Simulation summary

Formula; Space group; System; Functional; Remark; Maximum of the electron velocity–field curve [10⁷ cm/s]; Field strength at which the electron drift velocity rises to 90% of its maximum [kV/cm]; Electron drift velocity reduction from E_peak to 2E_peak [%]; v_drift (electrons, F = 100 kV/cm) [10⁷ cm/s]; Electron ⟨E⟩ at 100 kV/cm [eV]; Transient electron drift velocity averaged over the initial 50 nm at 100 kV/cm [10⁷ cm/s]
Ga2Se5; I4/m; bands: hse06, direction: fastest, kelvin: 300, field: 100, length: 50; ensemble Monte Carlo (on r2SCAN's valleys corrected by HSE06); with couplings borrowed from higher states; 0.48; 49; 2; 0.49; 0.103; 0.51
MgIn2S4; Imma; bands: hse06, direction: fastest, kelvin: 300, field: 100, length: 50; ensemble Monte Carlo (on r2SCAN's valleys corrected by HSE06); -; 1.96; 52; 20; 1.81; 0.505; 2.40